Simulation summary

- BaMoO<sub>3</sub> (barium molybdenum oxide) in R-3m, #166: OFR2 DOS near E<sub>F</sub> (about ±0.4 eV) 0.406 states/eV per atom